Computed values

compound  case  method  remark  result
SiO2/Si(001) (model 3)  Si atom (bonded to 4 O at 1.60 to 1.65 Å; 4.8 Å from the defect's centre; 3.0 Å into the amorphous SiO2 from the interface) at interstitial H (charge +1; 4.8 Å into the amorphous SiO2 from the interface) in a stack  HSE06 ΔSCF  atoms' shifts narrowly missed their lab check; one small model of the interface; the frozen core made Si's shifts 12% too large in test molecules  Si 2p BE shift vs. the same atom without the defect 0.72 eV
polar orthorhombic (Pca21) HfO2 with Ce on 6.25% of the cation sites  (001) film at 0% biaxial strain, one quasi-random Hf30Ce2O64 cell, uniform polarization reversal with oxygen crossing the cation planes, through Pbcm  PBEsol  not checked against measurements  polarization switching barrier 168.3 meV per formula unit; ΔE(reversed − initial), same dopant site occupancy -0.1 meV per formula unit; ferroelectric polarization Ps along c, half of the total reversal 2P_s 69.4 μC cm⁻²
monoclinic ZrO2 (P21/c) alloyed with Ce at 9.38% of the metal sites  stress-free, one quasi-random Zr29Ce3O64 cell  r2SCAN+rVV10  not checked against measurements  bulk modulus (Voigt–Reuss–Hill average) 147 GPa; Hill average of the shear modulus, μH 82 GPa
low-density amorphous structure of InGaZnO4 at 5.24 grams per cubic centimetre  In atom (with a share of the trapped electrons; neighbours O at 2.10, 2.12 and 2.15 Å; nearest metal Ga at 2.60 Å; 4.62 Å from the defect) at interstitial H (charge -1; as a hydroxyl; nearest metals Ga at 2.5 Å, In at 2.6 Å, In at 2.8 Å, In at 2.8 Å and In at 3.1 Å)  LAK on r2SCAN geometries  such values missed their lab check, which had only other elements; a learned potential made the glass; metals trap two of the electrons, and in HSE06 such forms are almost never as stable as charge +1  ¹¹⁵In quadrupole coupling C_Q (eQV_zz/h) -334 MHz; EFG asymmetry parameter η 0.77